Simulation summary

With harmonic transition-state theory on optB88-vdW//rev-vdW-DF2, we obtain for the reaction HCHO* → HCO* + H* on Ir(111) precovered with 1.9 hfac per nm² (1.61 nm² cell, hfac: hexafluoroacetylacetonate) (remark: the same calculation in rev-vdW-DF2 missed its lab check on clean surfaces' barriers; the saddle is mainly another motion than the bond's breaking) a log10 of the forward rate constant in s⁻¹ at 200 °C of 10.4, a log10 of the forward rate constant in s⁻¹ at 300 °C of 10.9, a log10 of the forward rate constant in s⁻¹ at 400 °C of 11.2 and a common logarithm of the rate constant of the back reaction in s⁻¹ per site, at 300 °C and unit coverages of 4.8.

With harmonic transition-state theory on RPBE//rev-vdW-DF2, we obtain for the reaction Co(EtCp)2* → Co(EtCp)* + (EtCp)* on Si-terminated CoSi2(111) precovered with 2.7 N(CH3)2 per nm² (1.49 nm² cell) (remark: may be too fast, as any rise to the separated fragments isn't counted; the reactant is unbound in this method, so this means little) a log10 of the forward rate constant in s⁻¹ at 200 °C of -18.9, a log10 of the forward rate constant in s⁻¹ at 300 °C of -13.5 and a log10 of the forward rate constant in s⁻¹ at 400 °C of -9.7.

Calculations on Br abstraction from adsorbed Al(CH₃CH(CH₂)CH₃)3Br, yielding Al(CH₃CH(CH₂)CH₃)3* + Br*, on the Al-terminated (110) surface of D023 ZrAl₃ with harmonic transition-state theory on rev-vdW-DF2 (remark: this method missed its lab check on barriers; no saddle was found on the path; a reactant or product has no intact minimum) yield a log10 of the forward rate constant in s⁻¹ at 200 °C of 12.1, a log10 of the forward rate constant in s⁻¹ at 300 °C of 12.6 and a log10 of the forward rate constant in s⁻¹ at 400 °C of 12.9.

Calculations on the reaction Rh(hfac)(CO)2* + O* → Rh(hfac)(CO)* + CO2* on Rh(211) precovered with 5.6 O per nm² (1.78 nm² cell, hfac: hexafluoroacetylacetonate) with harmonic transition-state theory on rev-vdW-DF2 (remark: this method missed its lab check on clean surfaces' barriers; the layer rearranges into a higher form than its reference, and a lower one may exist; the barrier may be too high, as the path starts above the reactants' lowest state; the barrier may be too low, as DFT didn't follow the whole path; may be too fast, as any rise to the separated fragments isn't counted) yield a lg(k_f/s⁻¹) at 200 °C, site-normalised, unit coverages of -3.3, a lg(k_f/s⁻¹) at 300 °C, site-normalised, unit coverages of -0.5 and a lg(k_f/s⁻¹) at 400 °C, site-normalised, unit coverages of 1.5.

With harmonic transition-state theory on RPBE//rev-vdW-DF2, we obtain for the elementary step N₂H₄* + Br* ⟶ NH₂NH* + HBr* on Br-precovered Mo(321) at 6.3 Br per nm² (surface cell area 1.11 nm²) (remark: the layer rearranges into a higher form than its reference, and a lower one may exist) a lg(k_f/s⁻¹) at 200 °C, site-normalised, unit coverages of -5.5, a lg(k_f/s⁻¹) at 300 °C, site-normalised, unit coverages of -2.2, a lg(k_f/s⁻¹) at 400 °C, site-normalised, unit coverages of 0.1 and a common logarithm of the rate constant of the back reaction in s⁻¹ per site, at 300 °C and unit coverages of 2.6.

With harmonic transition-state theory on rev-vdW-DF2, we obtain for the reaction CH₃CH₂I* → C₂H₅* + I* on Ru(0001) precovered with 2.9 TMM per nm² (1.02 nm² cell, tmm: trimethylenemethane) (remark: this method missed its lab check on clean surfaces' barriers) a log10 of the forward rate constant in s⁻¹ at 200 °C of 2.9, a log10 of the forward rate constant in s⁻¹ at 300 °C of 4.4, a log10 of the forward rate constant in s⁻¹ at 400 °C of 5.5, a common logarithm of the rate constant of the back reaction in s⁻¹ per site, at 300 °C and unit coverages of -7.6 and a base-10 logarithm of the reaction probability per incident gas molecule at 300 °C, if not blocked by the layer of -9.1.

With harmonic transition-state theory on rev-vdW-DF2, we obtain for the reaction CuI* + H* → Cu* + HI* on Al/Cu-terminated θ-CuAl2(101) (remark: this method missed its lab check on barriers; only an estimate, as no saddle converged) a lg(k_f/s⁻¹) at 200 °C, site-normalised, unit coverages of -4.6, a lg(k_f/s⁻¹) at 300 °C, site-normalised, unit coverages of -1.6, a lg(k_f/s⁻¹) at 400 °C, site-normalised, unit coverages of 0.6 and a common logarithm of the rate constant of the back reaction in s⁻¹ per site, at 300 °C and unit coverages of 11.4.

With harmonic transition-state theory on RPBE//rev-vdW-DF2, we obtain for the loss of one H atom from adsorbed CH₃CCH to the Al/Ru-terminated RuAl(110) surface, leaving CH₃CC* and H* a log10 of the forward rate constant in s⁻¹ at 200 °C of 6.2, a log10 of the forward rate constant in s⁻¹ at 300 °C of 7.7, a log10 of the forward rate constant in s⁻¹ at 400 °C of 8.8, a common logarithm of the rate constant of the back reaction in s⁻¹ per site, at 300 °C and unit coverages of 9.2 and a log₁₀ of the surface reaction probability per collision from the gas phase at 300 °C of 0.0.